Simulation summary

- AlZr2 (space group Cmcm): HSE06 calculated electronic band gap 0.00 eV; vs experiment: AlZr2 (phase not stated): band gap = 0 eV (metallic, no gap)
- NbSnTi2 (space group Ama2), (110) facet, film thickness 10.7 Å: PBEsol calculated electronic band gap 0.00 eV
- Re5Ta2 (space group C2/m): HISS+SOC calculated electronic band gap 0.00 eV
- ordered InP0.25As0.25Sb0.5 (space group P3m1), (11-20) facet, film thickness 6.6 Å: PBEsol calculated electronic band gap 0.76 eV
- NbNiTe5 (space group Cmcm), two-dimensional (2D) nanosheet, 2-layer stack: HSEsol calculated electronic band gap 0.00 eV
- Al3Ga2InSe3Te3 (space group Cm): PBEsol calculated electronic band gap 1.18 eV
- rutile HfO2 (space group P42/mnm): HSE06@PBE calculated electronic band gap 5.82 eV; vs experiment: HfO2 (phase not stated): band gap = 5.5 eV
- CuTiW, (100) slab, roughly 8 angstroms thick, using the ordered phase's crystallographic axes, outermost copper atoms replaced by platinum: PBEsol calculated electronic band gap 0.00 eV